hexagonal SnTi3
functional: r2SCAN+SOC
near-Fermi-level density of states (DOS, window half-width ≈ 0.4 eV): 1.109 states/eV per atom

arsenopyrite-type iridium dinitride, point defect Pt_Ir, 1/12 substitution
functional: r2SCAN+rVV10
remark: doubtful: it includes the strain energy of another functional's geometry
substitution energy: 0.99 eV

HgCu2SiS3Se (010) (Cm), slab thickness = 11.6 Å
functional: HSE12s+SOC
electron affinity (EA): 4.49 eV

Ta2BP (P63/mmc), (11-20) surface, 8.3 Å film
functional: DFT-r2SCAN
⟨dNN⟩: 2.279 angstrom
geometric slab thickness excluding atomic radii: 7.015 angstrom
minimum distance between any two atoms: 2.162 angstrom

GaCo3Fe2 (C2/m)
functional: DFT-PBEsol
enthalpy of formation: -0.09 eV per atom

AlBN2 (P-4m2)
functional: DFT-r2SCAN
unit-cell edge length a: 2.797 angstrom
length of lattice vector c: 8.200 angstrom

Mo2TiSi2C5 (P3m1)
functional: DFT-HSE06
near-Fermi-level density of states (DOS, window half-width ≈ 0.4 eV): 0.351 states/eV per atom

AgAu3 (Cmmm), point defect Cu_Ag, 1/8 substitution
functional: DFT (LDA)
near-Fermi-level density of states (DOS, window half-width ≈ 0.4 eV): 0.269 states/eV per atom